First-principles data

Formula; Symmetry; System; Theory; Result
ordered CdS0.375Se0.625; P3m1, trigonal; As at the Se position (As_Se) (site 2 of 5), 1 out of 15; r²SCAN+rVV10; ΔE_sub 2.27 eV
Ba2PrSbO6; R-3, rhombohedral; -; PBEsol+U; highest spin moment of any atom 1.890 μB